Simulation summary

When a neutral interstitial lithium atom in AlSc5N6 (Cmmm, orthorhombic) (supercell size: 24 atoms, reference: pure elements) is calculated with MS1 (remark: doubtful: it includes the strain energy of another functional's geometry), the defect formation energy is 2.82 eV.
We ran HSE06 on neutral antisite phosphorus on the gallium sublattice (next to 2 As and 2 Sb) in Ga6PAs2Sb3 (Cm, monoclinic) (supercell size: 36 atoms, reference: pure elements) (remark: doubtful: it includes the strain energy of another functional's geometry) and found that its defect formation energy is 2.50 eV.
We ran PBEsol on a neutral tellurium-site vacancy in a sheet of Li2TeI6 (supercell size: 63 atoms, reference: pure elements) and found that its defect formation energy is 3.74 eV.
When a neutral oxygen-site vacancy (3-fold site) in CuSO3 (C2/m, monoclinic) (supercell size: 30 atoms, reference: pure elements) is calculated with rVV10, the defect formation energy is 2.22 eV.
We ran r2SCAN+D4 on neutral antisite tellurium on the selenium sublattice (site 2 of 3) in ordered GaTe0.125Se0.375S0.5 (Pm, monoclinic) (supercell size: 32 atoms, reference: pure elements) and found that its defect formation energy is 0.71 eV.
We ran HSE06 on a neutral phosphorus-site vacancy in ordered In0.6Ga0.4P0.4Sb0.6 (C2, monoclinic) (supercell size: 30 atoms, reference: pure elements) (remark: doubtful: it includes the strain energy of another functional's geometry) and found that its defect formation energy is 2.92 eV.
When neutral antisite phosphorus on the selenium sublattice (site 1 of 2) in Y8PSe4S3 (R-3m, rhombohedral) (supercell size: 32 atoms, reference: pure elements) is calculated with BEEF-vdW (remark: doubtful: it includes the strain energy of another functional's geometry), the defect formation energy is 0.15 eV.
When a neutral tin-site vacancy in SnZr4PN2 (P-6m2, hexagonal) (supercell size: 32 atoms, reference: pure elements) is calculated with r²SCAN, the defect formation energy is 2.10 eV.
We ran LDA on neutral antisite scandium on the aluminum sublattice in ordered YSc0.5Al0.5N2 (I-4, tetragonal) (supercell size: 40 atoms, reference: pure elements) (remark: doubtful: it includes the strain energy of another functional's geometry) and found that its defect formation energy is -1.33 eV.
When a neutral N interstitial in Ta3TiC2Sn2 (P3m1) (32-atom cell, from the pure elements) is calculated with r²SCAN, the defect formation energy is 1.28 eV.
When a neutral oxygen-site vacancy (next to 2 Ca and 4 Mg) in MgCa3O4 (P4/mmm, tetragonal) (supercell size: 32 atoms, reference: pure elements) is calculated with HSE06 (remark: doubtful: it includes the strain energy of another functional's geometry), the defect formation energy is 6.13 eV.
We ran PBEsol on a neutral Ag vacancy in LaNiAgSi2 (P4/nmm) (30-atom cell, from the pure elements) and found that its defect formation energy is 1.68 eV.
When a neutral iron-site vacancy (site 1 of 3) in Ga3Fe5 (Cmmm, orthorhombic) (Fe-rich limit, 32-atom supercell) is calculated with r²SCAN, the defect formation energy is 1.47 eV.
We ran MS2 on a neutral osmium-site vacancy in OsRuSe4 (P2/m, monoclinic) (supercell size: 24 atoms, reference: pure elements) (remark: doubtful: it includes the strain energy of another functional's geometry) and found that its defect formation energy is 1.20 eV.
When a neutral sulfur-site vacancy (next to 1 Cd and 3 Zn) in ordered Cd0.4Zn0.6S0.4Te0.6 (R3m, rhombohedral) (supercell size: 30 atoms, reference: pure elements) is calculated with MS-PBEl (remark: doubtful: it includes the strain energy of another functional's geometry), the defect formation energy is 2.23 eV.
We ran r²SCAN on a neutral Mg vacancy in Mg2Pt5Cu (I4/mmm) (32-atom cell, from the pure elements) and found that its defect formation energy is 3.25 eV.
When a neutral sulfur-site vacancy (site 2 of 2) in ordered MoSSe0.5Te0.5 (P3m1, trigonal) (supercell size: 24 atoms, reference: pure elements) is calculated with r2SCAN+D3(BJ), the defect formation energy is 3.74 eV.
When neutral antisite bismuth on the antimony sublattice in a sheet of BiSbTe3 (supercell size: 20 atoms, reference: pure elements) is calculated with r²SCAN, the defect formation energy is -0.32 eV.
We ran LDA on a neutral phosphorus-site vacancy in Y2PTe (R-3m, rhombohedral) (supercell size: 28 atoms, reference: pure elements) (remark: doubtful: it includes the strain energy of another functional's geometry) and found that its defect formation energy is 4.47 eV.
We ran LDA on a neutral gold-site vacancy in Zn5Au2Ir (C2/m, monoclinic) (supercell size: 32 atoms, reference: pure elements) (remark: doubtful: it includes the strain energy of another functional's geometry) and found that its defect formation energy is 1.46 eV.
When a neutral oxygen-site vacancy in TiCsO6I (P312, trigonal) (supercell size: 27 atoms, reference: pure elements) is calculated with vdW-DF-C09 (remark: doubtful: it includes the strain energy of another functional's geometry), the defect formation energy is 1.09 eV.
We ran r²SCAN on a neutral nitrogen-site vacancy in Ga2Ta4N (Pbam, orthorhombic) (supercell size: 28 atoms, reference: pure elements) and found that its defect formation energy is 3.77 eV.
When a neutral iron-site vacancy in CoFe2 (I4/mmm, tetragonal) (Co-rich limit, 27-atom supercell) is calculated with PBEsol, the defect formation energy is 2.13 eV.
When a neutral native sulfur interstitial in Y5S7 (C2/m, monoclinic) (S-rich limit, 36-atom supercell) is calculated with LDA (remark: doubtful: it includes the strain energy of another functional's geometry), the defect formation energy is -1.18 eV.
When a neutral palladium-site vacancy (site 2 of 4) in Bi2Pd5 (P-1, triclinic) (Bi-rich limit, 28-atom supercell) is calculated with HSE06 (remark: doubtful: it includes the strain energy of another functional's geometry), the defect formation energy is 0.07 eV.
We ran r²SCAN on a neutral fluorine-site vacancy (site 2 of 2) in BiRb3F6 (R3, rhombohedral) (supercell size: 30 atoms, reference: pure elements) and found that its defect formation energy is 5.21 eV.
When neutral antisite cobalt on the chromium sublattice in Zn2Co2Cr (I4/mmm, tetragonal) (supercell size: 25 atoms, reference: pure elements) is calculated with BLYP (remark: doubtful: it includes the strain energy of another functional's geometry), the defect formation energy is 0.06 eV.
When a neutral iridium-site vacancy in CuIr2Sc3 (Cmmm, orthorhombic) (supercell size: 24 atoms, reference: pure elements) is calculated with r²SCAN, the defect formation energy is 2.31 eV.
When a neutral interstitial nitrogen atom in Cu2MgCa2 (P-3m1, trigonal) (supercell size: 30 atoms, reference: pure elements) is calculated with LDA (remark: doubtful: it includes the strain energy of another functional's geometry), the defect formation energy is -1.96 eV.
When a neutral scandium-site vacancy (13-fold site) in AgRh2Sc3 (P4/mmm, tetragonal) (supercell size: 24 atoms, reference: pure elements) is calculated with vdW-DF3-opt2 (remark: doubtful: it includes the strain energy of another functional's geometry), the defect formation energy is 2.59 eV.
We ran r²SCAN on a neutral native aluminum interstitial in AlGaNP (Pmn2_1, orthorhombic) (supercell size: 32 atoms, reference: pure elements) (remark: doubtful: it includes the strain energy of another functional's geometry) and found that its defect formation energy is 3.08 eV.
When a neutral native lanthanum interstitial in Ag2Au10La (P-1, triclinic) (supercell size: 26 atoms, reference: pure elements) is calculated with PET-MAD-S 1.6 (machine-learned potential), the defect formation energy is 0.54 eV.